Calculated properties

Crystal & Space group & System & Functional & Remark & Result \\
\hline
boron-doped germanium (Fd-3m) with a substitutional dopant concentration of 3.4×10²⁰ cm⁻³ (0.781 at.%) & - & periodic neutral impurities, r2SCAN lattice of the undoped host, spin-orbit coupling neglected, conduction band minimum taken at the L point & TASK on r2SCAN geometries & the same calculation in HSE06 missed its lab check & absorption-edge blueshift 0.427 eV; optical effective mass of the valence-band holes 0.251 m_0; unscreened free-carrier plasma energy 1.37 eV \\
Si(001)/Si₄O₅N₂ interface & - & Si dangling bond (backed by three Si, a centre of the Pb family) near the interface, 0.9 Å into the Si from interface 1, total charge 0, reaction: Si• + HF → Si-F + H & HSE06 & one path at one site in one model; a route with other bond changes is lower; the released atom ends up bonded, not free; an end point may not be fully relaxed; more than one step, with one saddle converged; not checked against measurements & ΔE_TS vs. DB⁰ + HF(g) 1.43 eV \\
Cu & Fm-3m & suspended 1.02 nm diameter [110]-oriented nanowire, 18 atoms per period & RPBE on rescaled r2SCAN geometries & - & density of states at the Fermi level 0.305 states/(eV atom) \\
the gas-phase dissociation ZrF(NH2) → Zr(NH2) + F & - & - & B2GP-PLYP-D3(BJ)//ωB97X-D3(BJ) & not checked against measurements; a ground state's spin is unsure; spin-contaminated & dissociation energy at 0 K 6.67 eV \\
interstitial H near the a-Al₂O₃/a-SiO₂ interface & - & 3.5 Å from interface 2 in a-SiO₂, bonded to 1 O for q = +1 and to 2 Al for q = -1, E_F at the VBM of a-Al₂O₃, relative to H₂ molecules & HSE06 & one site in one model; not converged with the cell's size; its depth differs with its charge; not checked against measurements & defect formation energy in charge state +1 -2.83 eV \\
m-HfO₂ & - & Se at the O position, oxygen site having 4 hafnium neighbours, mean distance 2.20 Å, excess of spin-up over spin-down worth 0 μB at charge +4 and 1 μB at charge +3, charge +3 relaxed to a metastable form & HSE06 & it has rearranged away from the named sites; one charge is never the lowest (negative U); from an extrapolated curve; such barriers missed their lab check, and real ones can be far lower & classical e⁻ capture barrier (CCD curve crossing, q_initial = +4) 0.28 eV \\
bare tungsten(110) & - & dichlorobis(cyclopentadienyl)hafnium adsorbed on a full inhibitor layer of acetic acid (bound by AcOH → C2H3O2* + ½ H2; 7.4 per nm²), less one molecule per cell,, 1.48 nm² periodic slab model & r2SCAN+rVV10 & - & d(Cl_mol···H_inh), shortest 2.88 Å; Hf height of the precursor above the pristine layer's top heavy atom 4.3 Å; net Bader charge on the adsorbed molecule -0.12 e \\
a-InGaZnO₄ & - & Zn atom (bonded to 4 O; 3.23 Å from the defect) at an O vacancy holding two H (charge +2; as one H on metal and a hydroxyl; the missing O was bonded to 2 In, 1 Ga and 1 Zn; nearest metals Ga at 2.0 Å, In at 2.2 Å, Zn at 2.5 Å, In at 2.5 Å and Zn at 3.2 Å) & r2SCAN & not checked against measurements; a learned potential made the glass; without the cell's charged background, about 0.2 eV higher per unit of positive charge; with the core hole its sign may differ & initial-state contribution to the Zn 1s binding energy shift from the average over Zn atoms in the defect-free film 0.11 eV; initial-state zinc 1s core-electron binding energy minus that of the same atom without the defect 0.05 eV \\
orthorhombic V₂C & - & - & RPBE//rev-vdW-DF2 & not checked against measurements & G_f at 200 °C (harmonic phonon calculation) -0.467 eV per atom; G_f at 300 °C (harmonic phonon calculation) -0.461 eV per atom; G_f at 400 °C (harmonic phonon calculation) -0.456 eV per atom \\
neutral Ge atom interacting with a neutral Nb atom in vacuum & - & lowest-lying state found, measured from the free-atom dissociation limit & scalar-relativistic Hartree-Fock & not checked against measurements & interaction energy at a separation of 1.3 Å 44.71 eV; interaction energy at a separation of 1.4 Å 29.72 eV; interaction energy at a separation of 1.5 Å 19.68 eV; interaction energy at a separation of 1.6 Å 12.78 eV; interaction energy at a separation of 1.8 Å 5.109 eV; interaction energy at a separation of 2 Å 1.673 eV \\
HF-assisted reaction of H2O with Si(OSiH₃)₃-F (a fluorinated SiO₂ model cluster) that breaks the Si-F bond in aqueous solution & - & associative pathway, 3 additional explicit waters, etchant concentration 1 mol/L & PBE0-D3(BJ)/SMD//B3LYP-D4 & this method missed its lab check; in ωB97M-V/SMD it lies below a neighboring minimum, so is no barrier from that side & ΔG‡(TS1) vs. separated reactants (Si–O formation + H transfer, 25 °C) 67.3 kJ mol⁻¹ \\
amorphous SiO₂ sandwiched between TiN(001) electrodes with 1.7 additional O atoms/nm² & - & O atom (bonded to 1 Si at 1.63 Å and 1 Ti at 1.89 Å with an angle of 103°; 3.0 Å from the defect's centre; 2.1 Å into the amorphous SiO2 from the electrode's outer plane) at C on O's site (2.7 Å into the amorphous SiO2 from the electrode's outer plane) in a stack & r2SCAN & one small model of the interface; atoms move off their sites & topological (Bader) charge of O in the ground state -1.41 e; core-hole-induced increase in on-site electron occupation for bands within about 1 eV of E_F -0.01 \\